Crystal & Space group & Method & Electron effective mass m* [m_0] \\
\hline
ZnCa$_2$SbP & No. 11 & r2SCAN+rVV10 & 0.67 \\